Computed values

a 6-layer stack of MoS2 in AbA BcB CaC AbA CaC BcB stacking (sites lettered from the bottom, anions in capitals) was studied in LDA (remark: not checked against measurements), where its site-averaged electrostatic potential difference φ_2 − φ_1 (layers indexed bottom to top) equals -69.0 mV, its site-averaged electrostatic potential difference φ_3 − φ_2 (layers indexed bottom to top) equals -83.1 mV, its site-averaged electrostatic potential difference φ_4 − φ_3 (layers indexed bottom to top) equals -80.0 mV, its site-averaged electrostatic potential difference φ_5 − φ_4 (layers indexed bottom to top) equals 80.6 mV and its site-averaged electrostatic potential difference φ_6 − φ_5 (layers indexed bottom to top) equals 69.0 mV.
Within LDA, 6-layer AbACaCAbABcBCaCAbA WSe2 (sites labeled bottom to top, uppercase for anions and lowercase for cations) (remark: not checked against measurements) is found to have a site-averaged electrostatic potential difference φ_2 − φ_1 (layers indexed bottom to top) of 76.6 mV, a site-averaged electrostatic potential difference φ_3 − φ_2 (layers indexed bottom to top) of -64.0 mV, a site-averaged electrostatic potential difference φ_4 − φ_3 (layers indexed bottom to top) of -65.4 mV, a site-averaged electrostatic potential difference φ_5 − φ_4 (layers indexed bottom to top) of -65.5 mV and a site-averaged electrostatic potential difference φ_6 − φ_5 (layers indexed bottom to top) of -78.4 mV.